Compound	Space group	System	Method	Remark	Result
In2Sc3Y2N7	R3m	biaxially strained by -4.5% in the (0001) plane, cell otherwise fixed	PBEsol	-	energy relative to the unstrained cell 83.10 meV/atom; mean in-plane stress, positive in tension -26.25 GPa
Ni3RuLu2	R-3m	biaxially strained by -3.6% in the (10-10) plane, cell otherwise fixed	HSE06	-	lowest optical phonon at the zone centre (negative if imaginary) 104.3 cm⁻¹
Ga3In3Al2N8	P3m1	-	LDA	doubtful: it includes the strain energy of another functional's geometry	formation energy -0.7 eV/atom
MgLa3Y2	P4/mmm	+0.75% uniaxial strain along [110]	OFR2	-	volume 33 Å³/atom